Calculated properties

Within PBE0-D4//rev-vdW-DF2, solid Ti(C4H10Se)2Cl4 (C4H10Se has SMILES CC[Se]CC) (molecular crystal, space group P21/c, Z = 4 in the primitive cell) (remark: the same calculation in rev-vdW-DF2 missed its lab check on differences between like compounds) is found to have a static sublimation energy (no vibrations) of 119.5 kJ/mol, a sublimation enthalpy at 298 K (estimated as the static energy minus 2RT) of 114.5 kJ/mol and a D4 dispersion part of the static sublimation energy of 117.1 kJ/mol. gaseous Ir(Me-amd)(CO) (name: carbonyl(N,N'-dimethylacetamidinato)iridium) was studied in binary-encounter-Bethe (BEB) theory on Hartree-Fock orbitals with an ωB97M-V threshold (remark: not checked against measurements; Hartree-Fock's electronic state may differ from DFT's), where its total electron-impact ionization cross section at 50 eV equals 21.7 Å², its total electron-impact ionization cross section at 70 eV equals 23.2 Å², its total electron-impact ionization cross section at 100 eV equals 22.9 Å², its total electron-impact ionization cross section at 200 eV equals 18.6 Å², its total electron-impact ionization cross section at 500 eV equals 11.1 Å² and its total electron-impact ionization cross section at 1000 eV equals 6.77 Å². Within r2SCAN+rVV10, Cl-adsorbed Mo(100) (θ = 20.2 Cl/nm², initially adsorbate-free surface) (periodic surface cell, 0.79 nm² in area) (remark: a rebuilt layer, which a real surface needn't reach; r2SCAN+rVV10's magnetism here may be an artefact; this method missed its lab check on level shifts) is found to have a work function of 5.43 eV and a change in work function from the unmodified surface of 1.28 eV. Within ωB97X-D3(BJ), the gas-phase reaction Al(CH3)3 + Si(NH2)(OSiH3)3 → Al(CH3)2(NH2) + Si(CH3)(OSiH3)3 (second reactant: a molecular model of an amino group on oxide; surface modeled: silicon oxynitride) is found to have an activation entropy at 298 K and 1 bar (from separated reactants, singlet path) of -243.6 J/(mol K) and a zero-point contribution to the activation enthalpy (from separated reactants, singlet path) of 15.6 kJ/mol.